With r2SCAN meta-GGA, we obtain for Ti-doped Σ3 (111)[1-10] symmetric tilt grain boundary in bcc Mo (1 solute atom per 0.69 nm²) (remark: not checked against measurements) a surface segregation energy from a substitutional site in bulk Mo, solute at its most stable site on either fracture surface (negative if bound) of -0.08 eV.